The (11-20) facet of V<sub>2</sub>CSn MAX phase (6.2 Å film) was studied in rev-vdW-DF2, where its near-Fermi-level density of states (DOS, window half-width ≈ 0.2 eV) equals 0.918 states/eV per atom.

Measurements on Tm (phase not stated) find a saturation moment per atom of 7.14 μB (single crystal, 0 K, low-temperature saturation in applied field). Tm in No. 225 was studied in HSEsol, where its net magnetization equals 1.00 μ_B/atom.